Calculated properties

Task: estimate the hybrid DFT (HSE06) result for Ag₂Al₂Cu(010) (Imm2, No. 44) (5.6 Å slab).
Answer: electron work function 4.2 eV

Q: What does DFT (r2SCAN) give for AuBS2 (P21)?
A: The cell volume per atom is 18 Å³/atom.

Task: estimate the HSE06+D3 result for an isolated sheet of scandium iodide (ScI₃) (R-3, No. 148) (N = 2 layers).
Answer: avg. NN distance rNN 2.883 angstrom, thickness between the outermost atoms 10.40 angstrom and average spacing between adjacent layers 7.055 angstrom

Task: estimate the hybrid DFT (HSE06) result for the (100) surface of Mn2CoNi (I-4m2) (7.0 Å film).
Answer: DOS within ~0.2 eV of EF 0.251 states/eV per atom, spin polarization around the Fermi energy -10.86 % and maximum local spin moment 4.117 μ_B

Q: What does DFT (LDA) give for Ga₅N₂P₃(100) (Imm2, No. 44) (7.1 Å slab)?
A: The electron affinity is 4.2 eV.

Task: estimate the PBEsol+DMFT result for the (100) facet of Z phase (CrNTa) (12.0 Å slab).
Answer: largest screened d-shell local moment in the paramagnetic phase 1.049 μ_B, largest instantaneous d-shell magnetic moment 2.301 μ_B and quasiparticle mass enhancement 1.446

Task: estimate the PBEsol+DMFT result for W replacing Mo (W_Mo) (next to 2 N) in CMo₃N₃Ta₃ (P4mm, No. 99) (substituted fraction x = 1/12).
Answer: largest screened d-shell local moment in the paramagnetic phase 0.156 μ_B and largest instantaneous d-shell magnetic moment 1.735 μ_B

Q: What does DFT (r2SCAN) give for cubic calcium metagermanate perovskite?
A: The B0 is 206 GPa.
When CaGeO3 (perovskite) is measured, the bulk modulus is 198 GPa (adiabatic aggregate value).

Q: What does N12-SX give for CdSe₃Te₂Zn₄(010) (Imm2, No. 44) (8.4 Å slab)?
A: The electron affinity is 3.2 eV.

Task: estimate the TM result for P substituting for S in 2H-NbS2 (P63/mmc) (2.78% P) (remark: doubtful: the cells may differ in a second way, such as a distortion that only some of them made, so their differences needn't come from the stated change).
Answer: DOS within ~0.4 eV of EF 0.585 states/eV per atom

Task: estimate the DFT (r2SCAN) result for NiY₂Zn(110) (P4/mmm, No. 123) (4.8 Å slab).
Answer: avg. NN distance rNN 2.690 angstrom, film thickness (nucleus to nucleus) 2.569 angstrom and shortest nearest-neighbor distance 2.603 angstrom

Task: estimate the DFT (PBEsol) result for CuGe₂Sc₂(010) (C2/m, No. 12) (4.0 Å slab).
Answer: electron work function 4.0 eV

Q: What does r2SCAN+rVV10+SOC give for CdPb₂Se₂Te(010) (Immm, No. 71) (9.1 Å slab)?
A: The electron affinity is 4.0 eV.

Task: estimate the hybrid DFT (HSE06) result for Si replacing As (Si_As) (site 2 of 6) in As₆In₇P (P1, No. 1) (substituted fraction x = 1/12) (remark: doubtful: it includes the strain energy of another functional's geometry).
Answer: energy of substitution 1.8 eV

Q: What does DFT (PBEsol) give for AgCoZr₄(101) (P4/mcc, No. 124) (6.2 Å slab)?
A: The electron work function is 3.6 eV.

Q: What does PBEsol+D3 give for neutral antisite Hg on the Cd sublattice (Hg_Cd) in CdHg₃S₂Te₂ (Amm2, No. 38) (32 atoms per supercell, pure elements as reference) (remark: doubtful: it includes the strain energy of another functional's geometry)?
A: The formation energy E_f is 0.5 eV.